Computed values

GGA-PBE gives rhombohedral CaSrBr₂Cl₂ [R3m, no. 160] (remark: doubtful: the cell and its end members may not have kept one structure) an energy of mixing from SrCaCl4 and SrCaBr4 in the R-3m structure of 15.47 meV/atom.

rev-vdW-DF2 gives rhombohedral CaSrBrCl₃ [R3m, no. 160] (remark: doubtful: the cell and its end members may not have kept one structure) an energy of mixing from SrCaCl4 and SrCaBr4 in the R-3m structure of 14.88 meV/atom.